Simulation summary

amorphous InGaO_x (In/Ga = 2/1), O atom (bonded to 2 In and 1 Ga; 3.28 Å from the defect) at an O vacancy (charge 0; the missing O was bonded to 4 In; nearest metals In at 1.6 Å, In at 2.2 Å, In at 2.2 Å, In at 2.6 Å and In at 3.6 Å)
functional: HSE06 on r2SCAN geometries
remark: such values missed their lab check; a learned potential made the glass; the sign means little, as η is near 1
C_Q(¹⁷O): -4.12 MHz

amorphous Ga-Zn oxide (Ga:Zn = 1:1), O atom (bonded to 1 Ga and 3 Zn at 1.86 to 2.09 Å), defect-free, quenched sample 5
functional: HSE06 on r2SCAN geometries
remark: such values missed their lab check; a learned potential made the glass
C_Q(¹⁷O): 3.95 MHz

amorphous phase of In-Ga-Zn-O with 5:1:6 cation stoichiometry, O atom (bonded to 1 Ga and 3 Zn; 3.68 Å from the defect) at an O vacancy (charge 0; the missing O was bonded to 2 In and 2 Zn; nearest metals In at 1.8 Å, In at 1.9 Å, Zn at 2.0 Å, Zn at 2.6 Å and Ga at 3.7 Å)
functional: DFT-r2SCAN
remark: such values missed their lab check; a learned potential made the glass
C_Q(¹⁷O): -1.81 MHz
EFG asymmetry parameter η: 0.21

amorphous In-Zn oxide (In:Zn = 1:1), O atom (of a hydroxyl; neighbours In at 2.19 Å (which has 6 O), In at 2.22 Å (6 O); H at 0.974 Å; 0.97 Å from the defect) at interstitial H (charge -1; as a hydroxyl; nearest metals Zn at 2.6 Å, Zn at 2.6 Å, In at 2.7 Å, In at 2.7 Å and Zn at 3.0 Å)
functional: LAK on r2SCAN geometries
remark: such values missed their lab check; a learned potential made the glass; it may ionize in a larger cell; metals trap two of the electrons, and in HSE06 such forms are almost never as stable as charge +1; includes a lasting rearrangement of the glass
C_Q(¹⁷O): 6.68 MHz
EFG asymmetry parameter η: 0.75